Q: What does HSE06 on r2SCAN geometries give for an O atom (neighbours Ga at 1.84 Å (which has 4 O), Ga at 1.91 Å (4 O), Ga at 2.01 Å (3 O); 2.95 Å from the defect) at an O vacancy (charge 0; the missing O was bonded to 3 Ga; nearest metals Ga at 1.4 Å, Ga at 1.5 Å, Ga at 2.3 Å, Ga at 3.3 Å and Ga at 3.3 Å) in amorphous Ga2O3 (remark: such values missed their lab check; a learned potential made the glass)?
A: The C_Q(¹⁷O) is 6.29 MHz and the asymmetry parameter η of the electric field gradient tensor is 0.49.

Q: What does r2SCAN with semicore states give for an O atom (bonded to 2 In and 1 Ga at 1.83 to 2.19 Å) in amorphous In-Ga oxide (In:Ga = 2:1) (defect-free, quenched sample 3) (remark: such values missed their lab check; a learned potential made the glass)?
A: The C_Q(¹⁷O) is 5.33 MHz.

Task: estimate the LAK on r2SCAN geometries result for an O atom (bonded to 4 Zn; 2.58 Å from the defect) at interstitial H (charge -1; as H on metal; nearest metals Zn at 1.8 Å, Zn at 1.8 Å, Zn at 2.6 Å, Zn at 2.8 Å and Zn at 2.8 Å) in amorphous ternary oxide containing gallium and zinc in a mole ratio of 1 to 5 (remark: such values missed their lab check; a learned potential made the glass; usually not the lowest form at this charge).
Answer: C_Q(¹⁷O) -2.04 MHz

Q: What does r2SCAN give for an O atom (bonded to 3 Ga; 3.52 Å from the defect) at interstitial H (charge -1; as a hydroxyl; nearest metals Zn at 2.6 Å, Ga at 2.6 Å, Zn at 2.7 Å, Zn at 2.8 Å and Ga at 2.9 Å) in amorphous ternary oxide containing gallium and zinc in a mole ratio of 1 to 1 (remark: such values missed their lab check; a learned potential made the glass; metals trap two of the electrons)?
A: The C_Q(¹⁷O) is 4.79 MHz and the asymmetry parameter η of the electric field gradient tensor is 0.48.

Q: What does LAK on r2SCAN geometries give for an O atom (bonded to 3 Ga; 2.49 Å from the defect) at an O vacancy with one H 4.0 Å away (charge +1; as H on metal; the missing O was bonded to 3 Ga; the metals nearest to the vacant site are Ga at 1.7 Å, Ga at 2.1 Å, Ga at 2.4 Å, Ga at 3.0 Å and Ga at 3.4 Å) in amorphous ternary oxide containing gallium and zinc in a mole ratio of 5 to 1 (remark: such values missed their lab check; a learned potential made the glass; includes a lasting rearrangement of the glass)?
A: The C_Q(¹⁷O) is 3.42 MHz.

Task: estimate the r2SCAN with semicore states result for an O atom (bonded to 3 Ga at 1.81 to 1.92 Å) in amorphous ternary oxide containing gallium and zinc in a mole ratio of 2 to 1 (defect-free, quenched sample 8) (remark: such values missed their lab check; a learned potential made the glass).
Answer: C_Q(¹⁷O) 5.96 MHz

Q: What does r2SCAN give for an O atom (bonded to 2 In, 1 Ga and 1 Zn; 3.79 Å from the defect) at interstitial H (charge -1; as H on metal; nearest metals Ga at 1.9 Å, In at 1.9 Å, Ga at 3.0 Å, Ga at 3.2 Å and Ga at 3.3 Å) in amorphous In-Ga-Zn oxide (In:Ga:Zn = 2:3:1) (remark: such values missed their lab check; a learned potential made the glass; usually not the lowest form at this charge)?
A: The C_Q(¹⁷O) is 1.57 MHz and the asymmetry parameter η of the electric field gradient tensor is 0.43.

Q: What does HSE06 on r2SCAN geometries give for an O atom (bonded to 3 In; 3.28 Å from the defect) at an O vacancy (charge +2; the missing O was bonded to 3 In; nearest metals In at 2.1 Å, In at 2.1 Å, In at 2.7 Å, Zn at 3.0 Å and In at 3.8 Å) in amorphous ternary oxide containing indium and zinc in a mole ratio of 5 to 1 (remark: such values missed their lab check; a learned potential made the glass)?
A: The C_Q(¹⁷O) is -4.26 MHz.

Task: estimate the HSE06 on r2SCAN geometries result for an O atom (bonded to 1 In and 3 Ga; to 1 In and 2 Ga without the defect; 3.44 Å from the defect) at an O vacancy (charge 0; the missing O was bonded to 2 Ga; nearest metals Ga at 1.7 Å, Ga at 1.7 Å, Zn at 2.7 Å, Ga at 2.9 Å and Zn at 3.1 Å) in amorphous In-Ga-Zn-O (In:Ga:Zn = 1:4:1) (remark: such values missed their lab check; a learned potential made the glass).
Answer: C_Q(¹⁷O) 2.33 MHz

Q: What does HSE06 on r2SCAN geometries give for an O atom (bonded to 1 In and 2 Ga; 3.97 Å from the defect) at an O vacancy (charge +2; the missing O was bonded to 3 Ga; nearest metals Ga at 1.9 Å, Ga at 2.2 Å, Ga at 2.8 Å, Ga at 3.0 Å and Ga at 3.3 Å) in amorphous ternary oxide containing indium and gallium in a mole ratio of 1 to 5 (remark: such values missed their lab check; a learned potential made the glass; includes a lasting rearrangement of the glass)?
A: The C_Q(¹⁷O) is 5.52 MHz.

Task: estimate the LAK on r2SCAN geometries result for an O atom (bonded to 3 In and 1 Zn; 3.93 Å from the defect) at interstitial H (charge -1; as a hydroxyl; nearest metals Ga at 2.5 Å, In at 2.6 Å, In at 2.7 Å, Zn at 2.8 Å and In at 2.8 Å) in amorphous In-Ga-Zn-O (In:Ga:Zn = 3:1:1) (remark: such values missed their lab check; a learned potential made the glass; it may ionize in a larger cell; metals trap two of the electrons, and in HSE06 such forms are almost never as stable as charge +1).
Answer: C_Q(¹⁷O) 1.46 MHz

Task: estimate the LAK on r2SCAN geometries result for an O atom (bonded to 4 In; 2.72 Å from the defect) at interstitial H (charge -1; as H on metal; nearest metals In at 1.9 Å, In at 2.0 Å, In at 2.2 Å, In at 3.0 Å and Zn at 3.3 Å) in amorphous ternary oxide containing indium and zinc in a mole ratio of 2 to 1 (remark: such values missed their lab check; a learned potential made the glass; usually not the lowest form at this charge; includes a lasting rearrangement of the glass).
Answer: C_Q(¹⁷O) -1.39 MHz

Q: What does r2SCAN with semicore states give for an O atom (bonded to 1 In and 3 Zn at 1.89 to 2.14 Å) in amorphous In-Zn oxide (In:Zn = 1:1) (defect-free, quenched sample 7) (remark: such values missed their lab check; a learned potential made the glass)?
A: The C_Q(¹⁷O) is -2.37 MHz.

Task: estimate the r2SCAN result for an O atom (bonded to 1 In and 2 Ga; 3.63 Å from the defect) at interstitial H (charge -1; as a hydroxyl; nearest metals In at 2.5 Å, In at 2.5 Å, In at 2.5 Å, Ga at 2.9 Å and Ga at 3.1 Å) in amorphous ternary oxide containing indium and gallium in a mole ratio of 1 to 2 (remark: such values missed their lab check; a learned potential made the glass; metals trap two of the electrons, and in HSE06 such forms are almost never as stable as charge +1; includes a lasting rearrangement of the glass).
Answer: C_Q(¹⁷O) -3.52 MHz and asymmetry parameter η of the electric field gradient tensor 0.34

Task: estimate the r2SCAN result for an O atom (bonded to 2 In and 1 Ga; 3.60 Å from the defect) at an O vacancy (charge 0; the missing O was bonded to 3 In; nearest metals In at 1.6 Å, In at 1.8 Å, In at 2.3 Å, Ga at 3.6 Å and In at 3.8 Å) in amorphous ternary oxide containing indium and gallium in a mole ratio of 3 to 1 (remark: such values missed their lab check; a learned potential made the glass).
Answer: C_Q(¹⁷O) 4.16 MHz and asymmetry parameter η of the electric field gradient tensor 0.51

Task: estimate the r2SCAN with semicore states result for an O atom (bonded to 2 Ga and 2 Zn at 1.87 to 2.33 Å) in amorphous In-Ga-Zn-O (In:Ga:Zn = 1:3:6) (defect-free, quenched sample 6) (remark: such values missed their lab check; a learned potential made the glass).
Answer: C_Q(¹⁷O) -3.06 MHz

Task: estimate the HSE06 on r2SCAN geometries result for an O atom (bonded to 2 In and 2 Ga; 2.51 Å from the defect) at an O vacancy (charge +2; the missing O was bonded to 1 In, 2 Ga and 1 Zn; nearest metals In at 2.3 Å, Zn at 2.4 Å, Ga at 2.6 Å, Ga at 2.7 Å and Ga at 3.1 Å) in amorphous In-Ga-Zn-O (In:Ga:Zn = 3:2:1) (remark: such values missed their lab check; a learned potential made the glass).
Answer: C_Q(¹⁷O) -1.72 MHz

Task: estimate the LAK on r2SCAN geometries result for an O atom (bonded to 4 Zn; 3.94 Å from the defect) at interstitial H (charge +1; as a hydroxyl; nearest metals Ga at 2.4 Å, Zn at 2.4 Å, Zn at 2.5 Å, Zn at 2.9 Å and Zn at 3.0 Å) in amorphous Ga-Zn oxide (Ga:Zn = 1:2) (remark: such values missed their lab check; a learned potential made the glass; includes a lasting rearrangement of the glass).
Answer: C_Q(¹⁷O) -1.69 MHz

Task: estimate the r2SCAN result for an O atom (of a hydroxyl; neighbours Zn at 1.98 Å (which has 4 O), Zn at 2.07 Å (4 O); H at 0.974 Å; 0.97 Å from the defect) at interstitial H (charge -1; as a hydroxyl; nearest metals Zn at 2.5 Å, Zn at 2.5 Å, Ga at 2.6 Å, Ga at 2.6 Å and Ga at 2.9 Å) in amorphous In-Ga-Zn oxide (In:Ga:Zn = 1:2:1) (remark: such values missed their lab check; a learned potential made the glass; metals trap two of the electrons, and in HSE06 such forms are almost never as stable as charge +1; includes a lasting rearrangement of the glass).
Answer: C_Q(¹⁷O) -4.10 MHz and asymmetry parameter η of the electric field gradient tensor 0.58

Task: estimate the r2SCAN with semicore states result for an O atom (bonded to 2 In and 1 Zn at 2.02 to 2.23 Å) in amorphous In-Ga-Zn-O (In:Ga:Zn = 2:1:3) (defect-free, quenched sample 4) (remark: such values missed their lab check; a learned potential made the glass).
Answer: C_Q(¹⁷O) 4.40 MHz